BaRuN3 in Cmcm | DFT (r2SCAN) | volume: 16.0 Å³/atom
CrRuIrGa in R3m, +2% uniaxial strain along [1-100], other dimensions held | DFT (r2SCAN) (remark: doubtful: the average over energy may be far from the value at the Fermi level itself, and can even change the other way) | density of states within about 0.4 eV of the Fermi level: 0.286 states/eV per atom
CrCoGe in P63/mmc | PET-OMat-S (machine-learned potential) | formation energy: -0.10 eV/atom
C10H7N3 in P-1, biaxially strained by +2.4% in the (010) plane, cell otherwise fixed | PET-MAD-S 1.6+D3(BJ) (machine-learned potential) | energy relative to the unstrained cell: 0.921 meV/atom | mean in-plane stress, positive in tension: 0.542 GPa